First-principles data

OH-terminated amorphous SiO2 (4.1 OH nm⁻²), N atom (in C7H18NSi, which has no bond to the surface; bonded to H, 2 C and Si; donating an H bond to O) of reacted trimethyl(pyrrolidino)silane (turned into C7H18NSi (with H from the slab, with no bond to the surface)), adsorbed at a surface density of 0.69 × 10¹⁴ per cm²; r2SCAN ΔSCF on r2SCAN+rVV10 geometries (remark: its lab check passed, but had no case like this; one small patch, and a learned potential made the glass; the surface is metastable, as it has a lower form; other products may be lower); N 1s binding energy (referenced to the vacuum level of the adsorbate-free surface, calibrated to one measured line): 405.75 eV
Si3N4(0001) (β phase, NH2: 6.0 nm⁻², NH: 6.0 nm⁻²), surface N atom (bonded to 2 H and Si, and to C of the adsorbate; donating 2 H bonds to N; 0.1 Å below the adsorbate-free surface's top heavy atom) beside intact adsorbed hexafluoroacetylacetone (enol), adsorbed at a surface density of 0.67 × 10¹⁴ per cm²; HSE06 ΔSCF on r2SCAN+rVV10 geometries (remark: its lab check passed, but had no case like this; at best metastable, as a reacted form is lower); N 1s binding energy (referenced to the vacuum level of the adsorbate-free surface, calibrated to one measured line): 403.98 eV; XPS chemical shift of N 1s from the substrate component: 3.55 eV